| Compound | Case | Functional | Remark | Total electron-impact ionization cross section at 70 eV [Å²] | Total electron-impact ionization cross section at 100 eV [Å²] | Total electron-impact ionization cross section at 200 eV [Å²] | Total electron-impact ionization cross section at 500 eV [Å²] | Total electron-impact ionization cross section at 1000 eV [Å²] |
|---|---|---|---|---|---|---|---|---|
| gaseous IrI | name: iridium monoiodide | binary-encounter-Bethe (BEB) theory on G0W0 levels//ωB97X-D3(BJ) | not checked against measurements | 13.2 | 12.4 | 9.38 | 5.35 | 3.20 |
| gaseous MoOClBr | name: bromochlorooxomolybdenum | binary-encounter-Bethe (BEB) theory on G0W0 levels//ωB97X-D3(BJ) | not checked against measurements | 13.6 | 13.2 | 10.4 | 6.10 | 3.69 |
| gaseous TiCl2(NMe2) | name: dichloro(dimethylamido)titanium | binary-encounter-Bethe (BEB) theory on G0W0 levels//ωB97X-D3(BJ) | not checked against measurements | 18.9 | 18.3 | 14.5 | 8.46 | 5.12 |
| gaseous PH2(OtBu) | name: (tert-butoxy)phosphine | binary-encounter-Bethe (BEB) theory on G0W0 levels//ωB97X-D3(BJ) | not checked against measurements | 17.4 | 16.9 | 13.4 | 7.79 | 4.71 |
| gaseous Pt(CO)2(PH3) | name: dicarbonyl(phosphine)platinum | binary-encounter-Bethe (BEB) theory on G0W0 levels//ωB97X-D3(BJ) | not checked against measurements | 18.3 | 17.9 | 14.4 | 8.63 | 5.27 |
| gaseous Se(NH2)(NEt2) | name: amido(diethylamido)selenium | binary-encounter-Bethe (BEB) theory on G0W0 levels//ωB97X-D3(BJ) | not checked against measurements | 21.7 | 20.8 | 16.3 | 9.42 | 5.68 |
| gaseous AsH(NHMe)2 | name: bis(methylamino)arsine | binary-encounter-Bethe (BEB) theory on G0W0 levels//ωB97X-D3(BJ) | not checked against measurements | 15.9 | 15.3 | 11.9 | 6.91 | 4.16 |
| gaseous ZnMe2 | name: dimethylzinc | binary-encounter-Bethe (BEB) theory on G0W0 levels//ωB97X-D3(BJ) | not checked against measurements | 9.68 | 9.56 | 7.96 | 5.04 | 3.20 |